Calculated properties

compound	case	theory	remark	isotropic hyperfine coupling constant a_iso for ¹¹⁵In [MHz]	b(¹¹⁵In) (A∥ = a + 2b) [MHz]
bixbyite indium sesquioxide	oxygen–hafnium complex (O_i–Hf_In), charge 0, spin 1/2, on the In site with 6 O at a mean 2.19 Å, about C1 symmetry, nucleus: In with 6 O at 2.09 to 2.22 Å, 3.8 Å from the atom with the most spin	r2SCAN on HSE06 geometries	this charge is never the stable one; the isotropic part lacks core polarization	-47.0	2.81